{"formula": "TmCd₂", "sg": "#191", "xc": "r2SCAN", "minimum over directions of the r2SCAN phonon-limited resistivity ρ at 300 K [uOhm cm]": 21.78}
{"formula": "Cd₄OSe₃", "sg": "#215", "xc": "TASK", "calculated energy difference ΔEg between the smallest direct and fundamental band gaps in TASK [eV]": 0.00}
{"formula": "cubic Laves phase GdNi₂", "xc": "r2SCAN", "volumetric mass density [g/cm^3]": 10.00, "formation energy ΔEcp relative to the most competing phases [meV/atom]": -3, "cohesive energy Ec [eV per atom]": 4.78, "N(EF) [per eV per atom]": 0.38}
{"formula": "Cs₂Mg₃SnP₄", "sg": "#8", "xc": "HSEsol", "static εr": 10.8}
{"formula": "ScMg₂Rh₃", "sg": "#164", "xc": "phonons alone in r²SCAN, at 300 K", "electron λ_mfp (300 K, r2SCAN, any SOC correction applied) [nm]": 24.3, "phonon contribution to the electrical resistivity at 300 K at the r2SCAN level, with any spin-orbit coupling (SOC) correction included [uOhm cm]": 4.27}
{"formula": "Fe₃Co₇", "sg": "#123", "xc": "r²SCAN, with independent particles", "film extinction coefficient at 365 nm": 3.49, "refractive index n of the film at 365 nm": 2.75}
{"formula": "Tl₂GeSe₃", "sg": "#2", "xc": "strained cells' levels (r²SCAN, without spin-orbit coupling)", "conduction-band deformation potential [eV]": 0.9}
{"formula": "Li₃Hf₂V₃O₁₀", "sg": "#2", "case": "gap: HSE06, wavelength: 193, period: 100, width: 30, height: 150", "xc": "r²SCAN+U with the gap of HSE06, with independent particles", "refractive index n of the film at 193 nm": 2.30, "film extinction coefficient at 193 nm": 0.30}
{"formula": "Ti₄CoBi₂", "sg": "#140", "xc": "r2SCAN", "formation enthalpy [eV per atom]": -0.33}
{"formula": "Nb₂N₃", "sg": "#62", "xc": "r²SCAN, from the Fermi surface", "directionally averaged Drude plasma energy [eV]": 2.62}
{"formula": "L10 PdZn", "sg": "P4/mmm", "xc": "r2SCAN", "volumetric mass density [g/cm^3]": 10.25, "formation energy ΔEcp relative to the most competing phases [meV/atom]": -69, "cohesive energy Ec [eV per atom]": 3.38, "N(EF) [per eV per atom]": 0.20}
{"formula": "TlSrCl3", "sg": "Cmcm", "xc": "rev-vdW-DF2", "net magnetic moment μ [μB/atom]": 0.00}